gas-phase ligand exchange NiCp(NO) + AlH3 → NiH(NO) + AlH2Cp by ωB97M-V//ωB97X-D3(BJ) (remark: spin-contaminated) => Eckart tunneling factor at the highest transition state (100 °C) 1, Eckart tunneling factor at the highest transition state (200 °C) 1, Eckart tunneling factor at the highest transition state (300 °C) 1, Eckart tunneling factor at the highest transition state (400 °C) 1
homogeneous gas reaction in which WH2(CH3)4 and SiH4 swap ligands to yield WH3(CH3)3 and SiH3CH3 by ωB97M-V//ωB97X-D3(BJ) => Eckart tunneling factor at the highest transition state (100 °C) 1, Eckart tunneling factor at the highest transition state (200 °C) 1, Eckart tunneling factor at the highest transition state (300 °C) 1, Eckart tunneling factor at the highest transition state (400 °C) 1
bimolecular oxidative-addition reaction between MoI4(g) and CH3OH(g) producing MoH(CH3O)I4(g) by ωB97M-V//ωB97X-D3(BJ) (remark: spin-contaminated) => Eckart tunneling factor at the highest transition state (100 °C, singlet path) 1.6, Eckart tunneling factor at the highest transition state (200 °C, singlet path) 1.3, Eckart tunneling factor at the highest transition state (300 °C, singlet path) 1.2, Eckart tunneling factor at the highest transition state (400 °C, singlet path) 1.2
protolytic elimination of CH4 from Si(CH3)3(OH) + H2O to form Si(CH3)2(OH)2 in the gas phase by ωB97M-V//ωB97X-D3(BJ) => Eckart tunneling factor at the highest transition state (100 °C) 4, Eckart tunneling factor at the highest transition state (200 °C) 2.2, Eckart tunneling factor at the highest transition state (300 °C) 1.7, Eckart tunneling factor at the highest transition state (400 °C) 1.4
the gas-phase protolysis SiH(N(CH3)2)(OH)2 + H2O → Si(N(CH3)2)(OH)3 + H2 by ωB97M-V//ωB97X-D3(BJ) => Eckart tunneling factor at the highest transition state (100 °C) 2.5, Eckart tunneling factor at the highest transition state (200 °C) 1.7, Eckart tunneling factor at the highest transition state (300 °C) 1.4, Eckart tunneling factor at the highest transition state (400 °C) 1.3
gas-phase protolysis NbH3Cp2 + HCOOH → NbH2(HCOO)Cp2 + H2 by ωB97M-V//ωB97X-D3(BJ) => Eckart tunneling factor at the highest transition state (100 °C) 1.1, Eckart tunneling factor at the highest transition state (200 °C) 1.1, Eckart tunneling factor at the highest transition state (300 °C) 1, Eckart tunneling factor at the highest transition state (400 °C) 1
the gas-phase protolysis Rh(EtCp)(CO)2 + CH3OH → Rh(CH3O)(CO)2 + EtCpH, EtCpH: 1-ethylcyclopentadiene by ωB97M-V//ωB97X-D3(BJ) => Eckart tunneling factor at the highest transition state (100 °C) 1, Eckart tunneling factor at the highest transition state (200 °C) 1, Eckart tunneling factor at the highest transition state (300 °C) 1, Eckart tunneling factor at the highest transition state (400 °C) 1
protolytic elimination of HCl from Pt(CH3O)Cl(CO)2 + CH3OH to form Pt(CH3O)2(CO)2 in the gas phase by ωB97M-V//ωB97X-D3(BJ) => Eckart tunneling factor at the highest transition state (100 °C) 1, Eckart tunneling factor at the highest transition state (200 °C) 1, Eckart tunneling factor at the highest transition state (300 °C) 1, Eckart tunneling factor at the highest transition state (400 °C) 1
the gas-phase ligand exchange Pt(CH3)2(cod) + GeH4 → PtH(CH3)(cod) + GeH3CH3, cod: 1,5-cyclooctadiene by ωB97M-V//ωB97X-D3(BJ) => Eckart tunneling factor at the highest transition state (100 °C) 1.1, Eckart tunneling factor at the highest transition state (200 °C) 1, Eckart tunneling factor at the highest transition state (300 °C) 1, Eckart tunneling factor at the highest transition state (400 °C) 1
the gas-phase protolysis MoBr4 + HN(CH3)2 → Mo(N(CH3)2)Br3 + HBr by ωB97M-V//ωB97X-D3(BJ) => Eckart tunneling factor at the highest transition state (100 °C) 1.4, Eckart tunneling factor at the highest transition state (200 °C) 1.2, Eckart tunneling factor at the highest transition state (300 °C) 1.2, Eckart tunneling factor at the highest transition state (400 °C) 1.1
protolytic elimination of CH4 from AlH(CH3)2 + H2O2 to form AlH(CH3)(OOH) in the gas phase by ωB97M-V//ωB97X-D3(BJ) => Eckart tunneling factor at the highest transition state (100 °C) 1, Eckart tunneling factor at the highest transition state (200 °C) 1, Eckart tunneling factor at the highest transition state (300 °C) 1, Eckart tunneling factor at the highest transition state (400 °C) 1
protolytic elimination of HCl from WO2ClF + HF to form WO2F2 in the gas phase by ωB97M-V//ωB97X-D3(BJ) => Eckart tunneling factor at the highest transition state (100 °C) 1.2, Eckart tunneling factor at the highest transition state (200 °C) 1.1, Eckart tunneling factor at the highest transition state (300 °C) 1.1, Eckart tunneling factor at the highest transition state (400 °C) 1.1
protolytic elimination of HBr from WBr4I + HI to form WBr3I2 in the gas phase by ωB97M-V//ωB97X-D3(BJ) => Eckart tunneling factor at the highest transition state (100 °C) 1.2, Eckart tunneling factor at the highest transition state (200 °C) 1.1, Eckart tunneling factor at the highest transition state (300 °C) 1.1, Eckart tunneling factor at the highest transition state (400 °C) 1.1
homogeneous gas reaction in which Ti(CH3)Cl3 and Zn(C2H5)2 swap ligands to yield Ti(C2H5)(CH3)Cl2 and Zn(C2H5)Cl by ωB97M-V//ωB97X-D3(BJ) => Eckart tunneling factor at the highest transition state (100 °C) 1, Eckart tunneling factor at the highest transition state (200 °C) 1, Eckart tunneling factor at the highest transition state (300 °C) 1, Eckart tunneling factor at the highest transition state (400 °C) 1
homogeneous gas reaction in which HfF4 and SiH2I2 swap ligands to yield HfF3I and SiH2FI by ωB97M-V//ωB97X-D3(BJ) => Eckart tunneling factor at the highest transition state (100 °C) 1, Eckart tunneling factor at the highest transition state (200 °C) 1, Eckart tunneling factor at the highest transition state (300 °C) 1, Eckart tunneling factor at the highest transition state (400 °C) 1
gas-phase ligand exchange Ru(CH3)Cp(CO)2 + AlCl3 → RuCpCl(CO)2 + Al(CH3)Cl2 by ωB97M-V//ωB97X-D3(BJ) => Eckart tunneling factor at the highest transition state (100 °C) 1, Eckart tunneling factor at the highest transition state (200 °C) 1, Eckart tunneling factor at the highest transition state (300 °C) 1, Eckart tunneling factor at the highest transition state (400 °C) 1
gas-phase ligand exchange Ru(acac)2(CO)2 + SiH2I2 → Ru(acac)I(CO)2 + SiH2IOC(CH3)(CHC(CH3)(O)), acac: acetylacetonate by ωB97M-V//ωB97X-D3(BJ) (ωB97X-V for some structures) => Eckart tunneling factor at the highest transition state (100 °C) 1, Eckart tunneling factor at the highest transition state (200 °C) 1, Eckart tunneling factor at the highest transition state (300 °C) 1, Eckart tunneling factor at the highest transition state (400 °C) 1
the gas-phase addition MoO2(acac)2 + NH3 → Mo(NH2O)(acac)2(OH), acac: acetylacetonate by ωB97M-V//ωB97X-D3(BJ) => Eckart tunneling factor at the highest transition state (100 °C, triplet path) 2.7, Eckart tunneling factor at the highest transition state (200 °C, triplet path) 1.8, Eckart tunneling factor at the highest transition state (300 °C, triplet path) 1.5, Eckart tunneling factor at the highest transition state (400 °C, triplet path) 1.3
protolytic elimination of CH3OH from Si(OCH3)4 + HCOOH to form Si(OCH3)3(OCHO) in the gas phase by ωB97M-V//ωB97X-D3(BJ) => Eckart tunneling factor at the highest transition state (100 °C) 1, Eckart tunneling factor at the highest transition state (200 °C) 1, Eckart tunneling factor at the highest transition state (300 °C) 1, Eckart tunneling factor at the highest transition state (400 °C) 1
homogeneous gas reaction in which MoOCl3 and Zn(C2H5)2 swap ligands to yield MoO(C2H5)Cl2 and Zn(C2H5)Cl by ωB97M-V//ωB97X-D3(BJ) => Eckart tunneling factor at the highest transition state (100 °C) 1, Eckart tunneling factor at the highest transition state (200 °C) 1, Eckart tunneling factor at the highest transition state (300 °C) 1, Eckart tunneling factor at the highest transition state (400 °C) 1
homogeneous gas-phase Ta((CH3)3CN)(N(CH3)2)3 + Si2H6 reaction producing Ta(SiH3NC(CH3)3)(N(CH3)2)3(SiH3) by ωB97M-V//ωB97X-D3(BJ) => Eckart tunneling factor at the highest transition state (100 °C) 1, Eckart tunneling factor at the highest transition state (200 °C) 1, Eckart tunneling factor at the highest transition state (300 °C) 1, Eckart tunneling factor at the highest transition state (400 °C) 1
the gas-phase ligand exchange MoF6 + Ga(CH3)3 → Mo(CH3)F5 + Ga(CH3)2F by ωB97M-V//ωB97X-D3(BJ) (ωB97X-V for some structures) => Eckart tunneling factor at the highest transition state (100 °C) 1, Eckart tunneling factor at the highest transition state (200 °C) 1, Eckart tunneling factor at the highest transition state (300 °C) 1, Eckart tunneling factor at the highest transition state (400 °C) 1
gas-phase ligand exchange Rh(Me-amd)(CO)2 + Zn(C2H5)2 → Rh(C2H5)(CO)2 + Zn(Me-amd)(C2H5), Me-amd: N,N'-dimethylacetamidinate by ωB97M-V//ωB97X-D3(BJ) => Eckart tunneling factor at the highest transition state (100 °C) 1, Eckart tunneling factor at the highest transition state (200 °C) 1, Eckart tunneling factor at the highest transition state (300 °C) 1, Eckart tunneling factor at the highest transition state (400 °C) 1
gas-phase oxygen atom transfer (OAT) reaction of CoCl2 with N2O forming CoOCl2 and N2 by ωB97M-V//ωB97X-D3(BJ) => Eckart tunneling factor at the highest transition state (100 °C) 2.2, Eckart tunneling factor at the highest transition state (200 °C) 1.6, Eckart tunneling factor at the highest transition state (300 °C) 1.4, Eckart tunneling factor at the highest transition state (400 °C) 1.3